Simulation summary

r2SCAN+rVV10 run on BiTlSe2 (R3m) finished: formation energy = -0.5 eV per atom
r2SCAN, of the electrons alone, at long wavelengths run on KCaCO3F (P-6m2) finished: refractive index = 1.527, birefringence = 0.116
PBEsol run on Mo2NbN (P4/nmm) finished: phonon-limited resistivity at 300 K = 12 μΩ cm
phonons alone in PBEsol, at 300 K run on PtBaSb (P-6m2) finished: mean free path of electrons at 300 K = 3.4 nm
r2SCAN run on ThLa2 (I4/mmm) finished: magnetic moment = 0.0 μB per atom
PBEsol run on BaS2C2N2 (Pnnm) finished: electronic permittivity = 3.31, lowest optical vibration at Γ = -7 cm⁻¹, highest vibration at Γ, with the longitudinal shift = 2101 cm⁻¹
r2SCAN+rVV10 with independent particles and HSE06's gap, at long wavelengths run on TiAg2OF4 (Pnma) finished: long-wave birefringence by independent particles = 0.095, long-wave refractive index by independent particles = 1.88
r2SCAN+rVV10, from the Fermi surface run on GaRhTh (P-62m) finished: mean plasma frequency = 3.29 eV